Crystal & Space group & System & Method & Remark & Result & observed \\
\hline
MgSiTeO6 & P42nm, No. 102 & - & hybrid DFT (HSE06) & - & magnetic moment per atom 0.00 μB/atom & - \\
Zn2SiO4 (zinc orthosilicate) & R-3, No. 148 & - & hybrid DFT (HSE06) & - & calculated minimum vertical gap between the valence and conduction bands 4.83 eV & band gap = 5.4 eV (willemite) \\
(01-15) SiBCP surface & R3m, No. 160 & - & DFT (r2SCAN) & may be polar & surface energy 2.47 J/m^2 & - \\
Bi2AlGa2InSb2 & Pmm2, No. 25 & - & DFT (r2SCAN) & - & magnetic moment per atom 0.00 μB/atom & - \\
magnesium tin antimonide MgSn3Sb4 & Pm-3m, No. 221 & - & DFT (r2SCAN) & - & formation energy -0.02 eV/atom & - \\
ScIr2In intermetallic & Fm-3m, No. 225 & (210) surface plane & DFT (r2SCAN) & - & workfunction 3.84 eV & - \\
RuPtAl2 intermetallic & P21, No. 4 & - & DFT (r2SCAN) & - & shear modulus G 92 GPa; E 239 GPa & - \\
GaIn3LiP3TeS & P2, No. 3 & - & r2SCAN+rVV10 & - & ρ 4.51 g/cm³; signed distance to the hull of all other phases (positive above) 22 meV per atom; cohesive energy Ec 3.48 eV/atom & - \\
strontium lanthanum silicide Sr3LaSi8 & P-4m2, No. 115 & - & DFT (r2SCAN) & - & ρ 3.84 g/cm³; signed distance to the hull of all other phases (positive above) 3 meV per atom; cohesive energy Ec 4.38 eV/atom; DOS at EF 0.26 per eV per atom & - \\
HfTiPt4Zn2 & P4/mmm & (112) surface & DFT (r2SCAN) & - & workfunction 4.49 eV & - \\
neodymium titanium tantalum oxide NdTiTaO6 & C2, No. 5 & - & r2SCANh & - & ε_inf 4.38; lowest optical phonon frequency at Γ 78 1/cm; highest optical phonon frequency for q → 0 including the nonanalytic term 822 1/cm & - \\
Ta8MoGa2Sn intermetallic & C2/c, No. 15 & (11-1) surface plane & DFT (r2SCAN) & - & surface energy 2.40 J/m^2 & - \\
B2P2O7F2 & P-3, No. 147 & - & DFT (r2SCAN) & - & static dielectric constant 4.6 & - \\
NaK2SbSeS3 & Cmc21, No. 36 & - & r2SCAN+rVV10 & - & ρ 3.07 g/cm³; signed distance to the hull of all other phases (positive above) 1 meV per atom; cohesive energy Ec 3.24 eV/atom & - \\
NbCd4 intermetallic & I4/mmm, No. 139 & - & DFT (r2SCAN) & - & bulk modulus B 80 GPa & - \\
iron nickel boride FeNi3B2 & Fmm2, No. 42 & - & DFT (r2SCAN) & - & average volume per atom 8.7 Å3/atom & - \\